Computed values

Compound; Space group; Theory; Result
Fe4Co8Al3Si; R-3m; r2SCAN+SOC; "orbital magnetic moment of silicon with spins along c -0.002 μ_B; Si orbital moment for magnetization along the a axis -0.002 μ_B"
MnRh4CuAl2; P4/mmm; r2SCAN+SOC; "orbital moment μL of Mn for b-axis magnetisation 0.021 μ_B; orbital magnetic moment of manganese with spins along c 0.025 μ_B"
intermetallic FeCo2Ni; Cmme; r2SCAN+SOC; "orbital magnetic moment of iron with spins along c 0.054 μ_B; orbital moment μL of Fe for b-axis magnetisation 0.052 μ_B; orbital moment μL of Ni for b-axis magnetisation 0.045 μ_B"
magnesium cobalt germanide (MgCoGe); P4/nmm; r2SCAN+SOC; "orbital magnetic moment of cobalt with spins along c 0.031 μ_B; Co orbital moment for magnetization along the a axis 0.028 μ_B"
FeCoNi2; I4/mmm; r2SCAN+SOC; "orbital magnetic moment of iron with spins along c 0.050 μ_B; Fe orbital moment for magnetization along the a axis 0.051 μ_B"
RbFe(SO4)2; P-3; r2SCAN+SOC; "orbital contribution to the Fe magnetic moment with spins oriented along [1 0.02 0.03] 0.015 μ_B; orbital contribution to the Fe magnetic moment with spins oriented along [0.48 1 0.11] 0.015 μ_B"
manganese rhodium nitride (Mn2RhN); R-3m; r2SCAN+SOC; "orbital contribution to the Mn magnetic moment with spins oriented along [0.50 1 0] 0.010 μ_B; orbital contribution to the Rh magnetic moment with spins oriented along [0.50 1 0] 0.010 μ_B; orbital contribution to the N magnetic moment with spins oriented along [0.50 1 0] -0.002 μ_B; orbital contribution to the Mn magnetic moment with spins oriented along [−0.11 −0.21 1] 0.004 μ_B; orbital contribution to the Rh magnetic moment with spins oriented along [−0.11 −0.21 1] -0.001 μ_B; orbital contribution to the N magnetic moment with spins oriented along [−0.11 −0.21 1] -0.001 μ_B"
intermetallic Mn2Fe; Cmcm; r2SCAN+SOC; "orbital magnetic moment of iron with spins along c 0.045 μ_B; orbital contribution to the Fe magnetic moment with spins oriented along [1 0.21 0] 0.046 μ_B"
Gd2TeSe2; Immm; r2SCAN+SOC; "orbital contribution to the Gd magnetic moment with spins oriented along [0 1 −0.13] 0.019 μ_B; Gd orbital moment for magnetization along the a axis 0.018 μ_B"
CrRh6Ga; P4/mmm; r2SCAN+SOC; "orbital magnetic moment of chromium with spins along c 0.025 μ_B; Cr orbital moment for magnetization along the a axis 0.014 μ_B"
intermetallic Co2Pt9Zn; P4/mmm; r2SCAN+SOC; "orbital magnetic moment of cobalt with spins along c 0.066 μ_B; orbital magnetic moment of cobalt with spins along [110] 0.067 μ_B"
NaFeAuI5; C2/c; r2SCAN+SOC; orbital contribution to the Fe magnetic moment with spins oriented along [1 0 0.70] 0.115 μ_B